r²SCAN+rVV10 + transition-state theory with a kT/h prefactor predicts that silicon dangling bond with two Si neighbors and one O neighbor, near the interface between Si(001) and HfO2 (0.4 Å into the Si from interface 1, the upper (001) face of Si against HfO2, total charge 0, reaction: Si-H + H′2 → Si-H′ + HH′) (remark: one path at one site in one model; the same calculation in HSE06 missed its lab check) has a log10 of the zero-point-corrected forward rate per second (at 125 °C) of -12.6 and a log10 of the zero-point-corrected forward rate per second (at 400 °C) of -1.9.
r²SCAN + transition-state theory with a kT/h prefactor gives a near-interface Si dangling bond with three O back-bonds at SiO2/Si-strained Si0.5Ge0.5(001) (3.6 Å into the amorphous SiO2 from interface 2, total charge 0, reaction: Si-H + NH3 → Si-NH2 + H2) (remark: one path at one site in one model; the reactants have a lower arrangement; not checked against measurements) a log10 of the zero-point-corrected forward rate per second (at 125 °C) of -2.4 and a log10 of the zero-point-corrected forward rate per second (at 400 °C) of 4.1.
r²SCAN+rVV10 + transition-state theory with a kT/h prefactor predicts that an N dangling bond (backed by two Si) near the interface of nitrided SiO2 on Si0.75Ge0.25(110) strained to Si (0.3 Å into the amorphous SiO2 from interface 2, total charge 0, reaction: N-H + H′2 → N-H′ + HH′) (remark: one path at one site in one model; the same calculation in HSE06 missed its lab check) has a log10 of the zero-point-corrected forward rate per second (at 125 °C) of -27.0, a log10 of the zero-point-corrected forward rate per second (at 400 °C) of -10.4, a log10 of the zero-point-corrected reverse rate per second (at 125 °C) of -26.9 and a log10 of the zero-point-corrected reverse rate per second (at 400 °C) of -10.4.
HISS + transition-state theory with a kT/h prefactor predicts that an O dangling bond (backed by one Ge) near the interface of GeO2 on Ge(110) (1.8 Å into the amorphous GeO2 from interface 1, total charge 0, reaction: O-H → bare O + H in a nearby bond) (remark: one path at one site in one model; not checked against measurements) has a log10 of the zero-point-corrected forward rate per second (at 125 °C) of -27.3 and a log10 of the zero-point-corrected forward rate per second (at 400 °C) of -10.6.
HSE06 + transition-state theory with a kT/h prefactor gives an O vacancy close to the SiO2/GaN interface for the two polar orientations of GaN (2.8 Å into the amorphous SiO2 from interface 2, the N face, (000-1), of GaN against SiO2, total charge 0, reaction: Si-Si + H2 → Si-H + H-Si) (remark: one path at one site in one model; not checked against measurements) a log10 of the zero-point-corrected forward rate per second (at 125 °C) of -1.9, a log10 of the zero-point-corrected forward rate per second (at 400 °C) of 4.4, a log10 of the zero-point-corrected reverse rate per second (at 125 °C) of -22.0 and a log10 of the zero-point-corrected reverse rate per second (at 400 °C) of -7.5.
RPBE + transition-state theory with a kT/h prefactor predicts that an O dangling bond (backed by two Hf) near the interface of amorphous HfO2 on monolayer MoS2 (1.2 Å into the amorphous HfO2 from interface 1, total charge 0, reaction: O-H + H′2 → O-H′ + HH′) (remark: one path at one site in one model; not checked against measurements) has a log10 of the zero-point-corrected forward rate per second (at 125 °C) of -0.1, a log10 of the zero-point-corrected forward rate per second (at 400 °C) of 5.4, a log10 of the zero-point-corrected reverse rate per second (at 125 °C) of -0.1 and a log10 of the zero-point-corrected reverse rate per second (at 400 °C) of 5.4.
HISS + transition-state theory with a kT/h prefactor predicts that a Ge dangling bond with three Ge back-bonds in the near-interface region of Ge(001) covered by HfO2 (0.7 Å into the Ge from interface 2, the lower (001) face of Ge against HfO2, total charge +1, reaction: Ge-H → bare Ge + H in a nearby bond) (remark: one path at one site in one model; an end point may not be fully relaxed; a carrier stays in the bands, so the reacting atoms have another charge; not checked against measurements) has a log10 of the zero-point-corrected forward rate per second (at 125 °C) of -10.6 and a log10 of the zero-point-corrected forward rate per second (at 400 °C) of -0.8.
RPBE + transition-state theory with a kT/h prefactor gives SiO2/Si(001) interface with a nearby oxygen vacancy (5.9 Å into the amorphous SiO2 from interface 1, total charge 0, reaction: Si-Si + HCl → Si-Cl + H-Si) (remark: one path at one site in one model; may include a change elsewhere in the stack; not checked against measurements) a log10 of the zero-point-corrected forward rate per second (at 125 °C) of -12.3, a log10 of the zero-point-corrected forward rate per second (at 400 °C) of -1.8, a log10 of the zero-point-corrected reverse rate per second (at 125 °C) of -3.4 and a log10 of the zero-point-corrected reverse rate per second (at 400 °C) of 3.5.
r²SCAN+rVV10 + transition-state theory with a kT/h prefactor predicts that an O vacancy near the interface of amorphous Al2O3 on monolayer MoS2 (6.2 Å into the amorphous Al2O3 from interface 1, total charge +1, reaction: H in the O vacancy → the vacancy + H on a nearby anion) (remark: one path at one site in one model; not checked against measurements) has a log10 of the zero-point-corrected forward rate per second (at 125 °C) of -25.2, a log10 of the zero-point-corrected forward rate per second (at 400 °C) of -9.4, a log10 of the zero-point-corrected reverse rate per second (at 125 °C) of 5.3 and a log10 of the zero-point-corrected reverse rate per second (at 400 °C) of 8.6.
RPBE + transition-state theory with a kT/h prefactor predicts that an As_2O≡Ga• centre near the interface of Al2O3 on cation-terminated In0.5Ga0.5As(001) (0.5 Å into the In0.5Ga0.5As from interface 1, the upper cation-terminated (001) face of In0.5Ga0.5As against Al2O3, total charge 0, reaction: Ga-H → H in one of that atom's back bonds) (remark: one path at one site in one model; the bonds that change differ from those named; not checked against measurements) has a log10 of the zero-point-corrected forward rate per second (at 125 °C) of -2.7 and a log10 of the zero-point-corrected forward rate per second (at 400 °C) of 3.9.
HISS + transition-state theory with a kT/h prefactor gives a Si dangling bond backed by two Si and one Ge near the interface of the HfO2/SiO2 stack on Si0.75Ge0.25(001) strained to Si (0.4 Å into the Si0.75Ge0.25 from interface 1, the upper (001) face of Si0.75Ge0.25 against SiO2, total charge 0, reaction: Si-H + H′2 → Si-H′ + HH′) (remark: one path at one site in one model; more than one step, with one saddle converged; the same calculation in HSE06 missed its lab check) a log10 of the zero-point-corrected forward rate per second (at 125 °C) of -25.2, a log10 of the zero-point-corrected forward rate per second (at 400 °C) of -9.4, a log10 of the zero-point-corrected reverse rate per second (at 125 °C) of -21.2 and a log10 of the zero-point-corrected reverse rate per second (at 400 °C) of -7.1.
HISS + transition-state theory with a kT/h prefactor gives an O vacancy near the interface of amorphous SiO2 on monolayer MoS2 (3.2 Å into the amorphous SiO2 from interface 1, total charge 0, reaction: Si-Si + H2O → Si-OH + H-Si) (remark: one path at one site in one model; an end point may not be fully relaxed; may include a change elsewhere in the stack; the reactants have a lower arrangement; not checked against measurements) a log10 of the zero-point-corrected forward rate per second (at 125 °C) of -1.7 and a log10 of the zero-point-corrected forward rate per second (at 400 °C) of 4.5.
HISS + transition-state theory with a kT/h prefactor predicts that an O vacancy near the interface of amorphous ZrO2 on amorphous Al2O3 (5.4 Å into the amorphous ZrO2 from interface 1, total charge +2, reaction: H in the O vacancy + H on a nearby anion → the vacancy + H2) (remark: one path at one site in one model; not checked against measurements) has a log10 of the zero-point-corrected forward rate per second (at 125 °C) of 6.8, a log10 of the zero-point-corrected forward rate per second (at 400 °C) of 9.5, a log10 of the zero-point-corrected reverse rate per second (at 125 °C) of 6.2 and a log10 of the zero-point-corrected reverse rate per second (at 400 °C) of 9.2.
HISS + transition-state theory with a kT/h prefactor gives an O vacancy near the amorphous SiO2/β-Ga2O3(-201) interface (5.1 Å into the amorphous SiO2 from interface 1, total charge 0, reaction: Si-Si + H2O → Si-OH + H-Si) (remark: one path at one site in one model; an end point may not be fully relaxed; not checked against measurements) a log10 of the zero-point-corrected forward rate per second (at 125 °C) of -3.9, a log10 of the zero-point-corrected forward rate per second (at 400 °C) of 3.2, a log10 of the zero-point-corrected reverse rate per second (at 125 °C) of -22.6 and a log10 of the zero-point-corrected reverse rate per second (at 400 °C) of -7.8.
r²SCAN+rVV10 + transition-state theory with a kT/h prefactor predicts that an O vacancy close to the SiO2/Al0.25Ga0.75N interface for the two polar orientations of Al0.25Ga0.75N (1.1 Å into the amorphous SiO2 from interface 2, the N face, (000-1), of Al0.25Ga0.75N against SiO2, total charge 0, reaction: Si-Si + a free H atom → Si• + H-Si, or a bridge of H) (remark: one path at one site in one model; not checked against measurements) has a log10 of the zero-point-corrected forward rate per second (at 125 °C) of 6.7, a log10 of the zero-point-corrected forward rate per second (at 400 °C) of 9.5, a log10 of the zero-point-corrected reverse rate per second (at 125 °C) of -6.3 and a log10 of the zero-point-corrected reverse rate per second (at 400 °C) of 1.8.
LC-ωPBE + transition-state theory with a kT/h prefactor predicts that a Si dangling bond (backed by two C and one O) near the interface of SiO2 on 3C-SiC(001) (0.8 Å into the 3C-SiC from interface 1, total charge 0, reaction: Si• + HF → Si-F + H) (remark: one path at one site in one model; the released atom ends up bonded, not free; not checked against measurements) has a log10 of the zero-point-corrected forward rate per second (at 125 °C) of -5.8 and a log10 of the zero-point-corrected forward rate per second (at 400 °C) of 2.1.